Computed values

CoSn8 [P-62m] | DFT (r2SCAN) | cobalt electric field gradient (Vzz): -0.40 ×10²¹ V/m² | EFG asymmetry parameter η at the Co site: 0.00 | abs(CQ) for Co: 4.10 MHz | position of the highest-frequency peak in the cobalt NQR spectrum: 0.880 MHz
LiSr4Mo3O12 [Im-3m] | r²SCAN+U | ΔE_hull: 11 meV/atom | ρ: 5.49 g/cm^3
LiTlUS3 [Cmcm] | DFT (r2SCAN) | lithium electric field gradient (Vzz): -0.081 ×10²¹ V/m² | EFG asymmetry parameter η at the Li site: 0.56 | abs(CQ) for Li: 0.078 MHz | position of the highest-frequency peak in the lithium NQR spectrum: 0.041 MHz | thallium electric field gradient (Vzz): -4.16 ×10²¹ V/m² | EFG asymmetry parameter η at the Tl site: 0.67
C22H34CoN2O20Zn [P-1] | r²SCAN+U+rVV10 | 3d orbital population per Co atom (occupied states): 7.2 | band center ε_3d − E_VBM of occupied Co states: -2.02 eV | 2p orbital population per C atom (occupied states): 2.6 | band center ε_2p − E_VBM of occupied C states: -5.13 eV | 2p orbital population per O atom (occupied states): 4.9 | band center ε_2p − E_VBM of occupied O states: -3.57 eV
Y6NiCu2 [Immm] | DFT (r2SCAN) | average net Bader charge per Y atom: 1.03 e | average net Bader charge per Ni atom: -2.60 e | average net Bader charge per Cu atom: -1.79 e
Cs4PbGe3Cl12 [Im-3m] | r²SCAN+rVV10 | electron density-of-states effective mass: 0.97 m_e | 300 K effective density of conduction-band states NC: 2.4e+19 cm⁻³ | energy separation between the two lowest conduction bands: 0.00 eV | hole effective mass mp*: 0.12 m_e | density of states effective mass of holes: 0.12 m_e | effective valence band density of states (300 K): 1e+18 cm⁻³
Sc8Ni2Ru [C2/m] | DFT (r2SCAN) | Sc-3d N(EF) per eV per Sc atom: 1.05 | Ni-3d N(EF) per eV per Ni atom: 0.44 | Ru-4d N(EF) per eV per Ru atom: 0.16
Sr3B6O11F2 [P2_1] | r²SCAN shifted to the HSE06 gap | refractive index (589 nm, 24° from c): 1.59 | 589 nm refractive index along an indicatrix axis inclined at 35° to a: 1.63 | n (E ∥ b, λ = 589 nm): 1.63
La2Cu5Al12 [R-3m] | DFT (r2SCAN) | intraband plasma frequency: 3.64 eV | RMS Fermi velocity: 4.58 ×10⁵ m/s | resistivity–mean free path product (ρλ): 18.6 ×10⁻¹⁶ Ω m² | smallest principal plasma frequency: 3.35 eV | largest intraband plasma frequency: 4.17 eV | ρ × λ (best axis): 15.0 ×10⁻¹⁶ Ω m²
CsAgSe4 [P2_12_12_1] | r²SCAN+rVV10 | VB1–VB2 splitting: 0.00 eV
Y4Mg3Fe2 [P2/m] | DFT (r2SCAN) | E_f: 0.00 eV atom⁻¹
MoNi2B4 [Immm] | DFT (r2SCAN) | 4d orbital population per Mo atom (occupied states): 5.1 | EF-referenced center of mass of the occupied Mo 4d partial DOS: -4.64 eV | 3d orbital population per Ni atom (occupied states): 8.7 | EF-referenced center of mass of the occupied Ni 3d partial DOS: -2.91 eV | 2p orbital population per B atom (occupied states): 2.6 | EF-referenced center of mass of the occupied B 2p partial DOS: -6.20 eV